When the (10-12) surface of ScTiB4 (P6/mmm) is calculated with r²SCAN, the work function φ is 4.01 eV. When a (111)-oriented surface of Pt-Ga compound Pt3Ga7 (Im-3m, no. 229) is calculated with r²SCAN, the work function φ is 4.13 eV. We ran r²SCAN on a (10-12)-oriented surface of Mn-Ni-Rh compound Mn3Ni2Rh (P-3m1, no. 164) and found that its work function φ is 4.40 eV. When the (109) surface of Ni2Cu4Ga6Al3 (P4/mmm) (no spin) is calculated with r²SCAN, the work function φ is 4.55 eV. We ran r²SCAN on the (141) surface of Tm3Mg11 (Immm) and found that its work function φ is 3.68 eV. When the (10-10) surface of NaTaTe2 (P63/mmc) is calculated with r²SCAN, the work function φ is 3.38 eV. We ran r²SCAN on a (11-24)-oriented surface of hafnium tantalum boride HfTaB4 (P6/mmm, no. 191) and found that its work function φ is 4.05 eV. When a (10-11)-oriented surface of calcium scandium oxide Ca3Sc4O8 (R-3m, no. 166) is calculated with r²SCAN, the work function φ is 3.41 eV. We ran r²SCAN on a (10-10)-oriented surface of bismuth iridium telluride BiIrTe6 (R-3, no. 148) and found that its work function φ is 5.02 eV. When a (310)-oriented surface of β-tantalum metal (P42/mnm, no. 136) is calculated with r²SCAN, the work function φ is 4.07 eV. As measured, Ta (Im-3m) has a work function of 4 eV. When a (01-15)-oriented surface of titanium (R-3m, no. 166) is calculated with r²SCAN+D4, the work function φ is 4.29 eV. Measurements on Ti (P63/mmc) find a work function of 4.1 eV (photoelectric). When a (100)-oriented surface of Cu2SCl (P-4m2, no. 115) is calculated with r²SCAN, the work function φ is 5.78 eV. We ran r²SCAN on a (111)-oriented surface of scandium selenide Sc3Se4 (Cmmm, no. 65) and found that its work function φ is 4.02 eV. When a (10-12)-oriented surface of scandium beryllium silicide ScBeSi (P63/mmc, no. 194) is calculated with r²SCAN, the work function φ is 4.14 eV. When a (110)-oriented surface of Y-Zr-Ir compound Y4ZrIr2 (C2/c, no. 15) is calculated with r²SCAN, the work function φ is 2.99 eV. We ran LDA on a (100)-oriented surface of Mg-Rh-Ir-In compound Mg2RhIrIn2 (P42/nnm, no. 134) and found that its work function φ is 4.29 eV. When the (211) surface of Ta6AlSn (Pm-3) is calculated with GGA-PBEsol, the work function φ is 4.07 eV. When a (105)-oriented surface of Mg-Fe-Rh compound Mg4FeRh5 (P4/mmm, no. 123) is calculated with r²SCAN, the work function φ is 4.35 eV. We ran GGA-PBEsol on a (221)-oriented surface of protactinium silicide PaSi3 (Pm-3m, no. 221) and found that its work function φ is 3.85 eV. We ran r²SCAN on the (111) surface of fluorite-type NbH2 (Fm-3m) and found that its work function φ is 4.18 eV. We ran r²SCAN on a (100)-oriented surface of W-Ru-Os compound WRuOs (Ama2, no. 40) and found that its work function φ is 4.81 eV. We ran r²SCAN on a (210)-oriented surface of beta-LiAg (Pm-3m, no. 221) and found that its work function φ is 3.35 eV. When a (0001)-oriented surface of cobalt aluminum germanide Co3Al2Ge2 (R-3m, no. 166) (without spin polarization) is calculated with r²SCAN, the work function φ is 4.91 eV. When a (001)-oriented surface of Y-Zr-Ru compound YZrRu (Pnma, no. 62) is calculated with GGA-PBEsol, the work function φ is 3.11 eV. We ran r²SCAN+U on a (211)-oriented surface of Er-Zr-Ru compound ErZrRu2 (Fm-3m, no. 225) and found that its work function φ is 3.41 eV. We ran r²SCAN on a (10-1)-oriented surface of Os8Al4Ge3Si6 (C2/c, no. 15) and found that its work function φ is 4.53 eV. When a (10-13)-oriented surface of palladium platinum telluride PdPt2Te3 (P63/mmc, no. 194) is calculated with r²SCAN+rVV10, the work function φ is 4.84 eV. When a (102)-oriented surface of Lu-Hf-Pt-Sn compound Lu3HfPt4Sn4 (I-42m, no. 121) is calculated with r²SCAN, the work function φ is 3.97 eV. When a (112)-oriented surface of sodium cadmium oxide NaCd4O4 (I4/m, no. 87) is calculated with GGA-PBEsol, the work function φ is 3.34 eV. When a (110)-oriented surface of Pt-Zn compound PtZn3 (Pm-3m, no. 221) is calculated with r²SCAN, the work function φ is 4.65 eV. We ran r²SCAN on a (310)-oriented surface of Sc5GeTe4 (I4/m, no. 87) and found that its work function φ is 3.47 eV. When the (11-20) surface of TiCuSn (P63mc) is calculated with r²SCAN+rVV10, the work function φ is 4.48 eV.